Computed values

When Ru4Si3 (#62) is calculated with r2SCAN, the mode Grüneisen parameter of the highest-frequency zone-center phonon is 1.77, the dω/dP of the highest-frequency Γ-point mode is 2.93 cm⁻¹ per GPa, the ω_max(Γ) without LO-TO splitting is 402 cm⁻¹, the pressure derivative of the highest Raman-active phonon frequency is 2.93 cm⁻¹ per GPa, the bulk modulus from hydrostatic compression is 243 GPa and the increase in Raman shift of the highest-energy Raman-allowed mode under a linear compression of 1% is 21.3 cm⁻¹.